Simulation summary

formula  space group  case  functional  remark  result
vacant O site in amorphous In–Zn oxide (In:Zn = 1:3)  -  mean value over samples  HSE06 + transition-state theory with r2SCAN prefactors  a learned potential made the glass; not checked against measurements  log10 D (cm²/s) at 100 °C, q = +2 -18.5; log10 D (cm²/s) at 200 °C, q = +2 -14.8; log10 D (cm²/s) at 300 °C, q = +2 -12.4; log10 D (cm²/s) at 400 °C, q = +2 -10.8
Si dangling bond (backed by two Ge and one Si) with Al in place of the Si near the interface of HfO2/SiO2 on Si0.75Ge0.25(001) strained to Si  -  0.6 Å inside Si0.75Ge0.25 from its lower (001) interface with SiO2 (interface 4)  HISS  one site in one model; shallow levels aren't counted; the defect moves or rebonds away from this site  q(EF = E_VBM), Si0.75Ge0.25 0.00 e; q (EF at Si0.75Ge0.25 CBM) -2 e
H loss from cyclic CH(SiH2)CHCHCHCH* to cyclic CH(SiH)CHCHCHCH* and adsorbed H on Si-terminated Mo3Si(110)  -  -  harmonic transition-state theory on RPBE//rev-vdW-DF2  -  decadic logarithm of the forward rate coefficient in s⁻¹ at 200 °C 13.0; decadic logarithm of the forward rate coefficient in s⁻¹ at 300 °C 13.1; decadic logarithm of the forward rate coefficient in s⁻¹ at 400 °C 13.1; lg(k_rev/s⁻¹) at 300 °C, site-normalised, unit coverages 11.8
Al3Sc  Pm-3m  point defect Cu_Sc  r2SCAN  -  ΔV_rel, 216-site supercell -4.4 Å^3; minimum interatomic distance between the defect atom and Al 2.55 Å; off-center displacement of the Cu defect atom 0.50 Å; Q_Bader(Cu), defect atom -0.96 e
amorphous oxide of Ga and Zn in the atomic ratio 1:1  -  Ga atom (neighbours O at 1.81, 1.84, 1.88 and 1.90 Å; nearest metal Zn at 3.03 Å; 4.19 Å from the defect) at an O vacancy (charge +1; the missing O was bonded to 2 Ga and 1 Zn; nearest metals Ga at 1.6 Å, Ga at 1.8 Å, Zn at 2.5 Å, Ga at 3.0 Å and Zn at 3.3 Å)  HSE06 on r2SCAN geometries  a learned potential made the glass; this form is never the stable one in HSE06  spin-up minus spin-down s-electron count in the atomic PAW sphere 0.004 electrons; spin-up minus spin-down p occupancy of the atom's PAW sphere 0.006 electrons; nd↑ − nd↓ in the atom's PAW sphere 0.002 electrons
oxygen vacancy with incorporated sulfur near the interface between amorphous Al2O3 and the amorphous In3GaZn2O8 beneath it  -  in the amorphous In3GaZn2O8, 0.4 Å away from interface 1  HSE06  one site in one model; the glass itself may hold the carrier; includes a wider rearrangement of the stack; this method missed its lab check  Et − Ev (+2/0), a-In3GaZn2O8 2.03 eV
TiN  Fm-3m  vacancy-mediated migration of Si, substituting for N, as a complex with a vacant N site  RPBE on r2SCAN geometries  the same calculation in r2SCAN missed its lab check  activation energy of diffusion at a fixed vacancy concentration 2.33 eV
amorphous InGaZnO4 cooled from the melt at 270 K/ps  -  Zn atom (bonded to 4 O at 1.89 to 2.15 Å), sample 6, generated by quenching, no defect introduced  HSE06 on r2SCAN geometries  such values missed their lab check; a learned potential made the glass  electric quadrupole interaction constant C_Q(⁶⁷Zn) -30.8 MHz
ZrO2  Pca21  Re on Zr's site  r2SCAN with HSE06 band edges  spin-orbit coupling matters here, and is left out; less sure for a partly filled d or f shell; the host's gap may be too narrow  acceptor level (-/0) above Ev 4.17 eV; acceptor level (-/0) below Ec 1.33 eV
N adatom on GaN(0001) with 0.75 ML NH2 and 0.25 ML NH3 (per top-layer Ga atom)  -  coverage 0.95 per nm², reacted: N2H2 (with NH2 from the surface, on Ga)  r2SCAN+rVV10  not checked against measurements; the slab has an unscreened polarization field; other products may be lower  ΔE_ads, reactive, from the gas phase (exothermic < 0) -2.47 eV
the gas-phase ligand exchange TaF5 + BH3 → TaHF4 + BH2F  -  -  ωB97X-D3(BJ)  -  ΔS_rxn at 298 K and 1 bar 24.3 J/(mol K); ZPE contribution to the enthalpy of reaction 4.2 kJ/mol
Ni_6 on clean monoclinic HfO2(-111)  -  adsorbed without reacting with the surface  r2SCAN+rVV10  this method missed its lab check; the flat form isn't level  energy of the heaped or upright form less the flat-lying form -0.18 eV
AlMeCl2 adsorbed on α-quartz SiO2(0001) with 9.7 geminal silanols per nm²  -  not dissociated, surface concentration 0.70E14 cm-2  r2SCAN+rVV10  this method missed its lab check; counts from the monomer, though the vapour can be largely dimers  energy of adsorption, negative when adsorption is favorable -1.53 eV
monoclinic (P21/c) Hf0.75Zr0.25O2 with Ga on 6.25% of the cation sites and compensating vacancies on 1.56% of the O sites  -  stress-free, one quasi-random Hf23Zr7Ga2O63 cell  HSE06  -  mean static dielectric constant at fixed strain 17.4; lowest principal clamped static permittivity ε^S 15.0; median principal value of the static relative permittivity tensor, constant strain 17.9; ε_max^S (static, largest principal value) 19.4
Al  Fm-3m  unsupported (111) film with a thickness of 0.46 nm, made, 2 ML, T = 300 K, I ∥ [10-1]  r2SCAN  not checked against measurements  G_ball/W 10.1 G₀/nm; Sharvin conductance per unit area 1.71 ×10¹⁵ S/m²; (G_bal/A)/(G_bal/A)_bulk 1.24; bulk-normalized conductivity (CRTA, same τ as bulk) 1.05
gas-phase dissociative ionization e⁻ + GaH2Et → GaH2 + C2H5⁺ + 2 e⁻  -  -  PBE0-D3(BJ)//ωB97X-D3(BJ)  not checked against measurements  thermochemical onset at 0 K 11.05 eV